Calculated properties

HfGaAl2 [I4/mmm]; DFT-r2SCAN; formation energy -0.45 eV/atom
RbLaSSe [R3m]; DFT-r2SCAN; volume 32.6 Å³/atom
monoclinic ordered In<sub>0.2</sub>Al<sub>0.8</sub>As<sub>0.4</sub>Sb<sub>0.6</sub> [Cm], -1% uniaxial strain along [010]; DFT-HSE06; computed smallest direct gap 1.526 eV; energy relative to the unstrained cell 0.779 meV/atom; uniaxial stress, positive in tension -0.911 GPa
hexagonal Al<sub>2</sub>CuAgO<sub>4</sub> [P-6m2], +1% biaxial strain in the (0001) plane, other dimensions held; r2SCAN0; computed smallest direct gap 4.388 eV
rhombohedral Pd<sub>3</sub>ZnY<sub>2</sub> [R-3m]; PBEsol+SOC; computed band gap 0.00 eV
tetragonal LaSi<sub>2</sub>TaO<sub>8</sub> [I-4]; DFT-PBEsol; lowest optical phonon at the zone centre (negative if imaginary) 95.36 cm⁻¹; mean electronic relative permittivity 4.698; long-wavelength refractive index (mean over directions) 2.167; birefringence (extraordinary less ordinary index) -0.032
tetragonal ordered Sn<sub>0.25</sub>Si<sub>0.75</sub> [P-4m2], -1.5% uniaxial strain along [100]; GW (G0W0 from r2SCAN); computed smallest direct gap 0.901 eV
trigonal PdTiTe<sub>4</sub> [P-3m1]; PET-OMat-S (machine-learned potential); lowest optical phonon at the zone centre (negative if imaginary) 20.82 cm⁻¹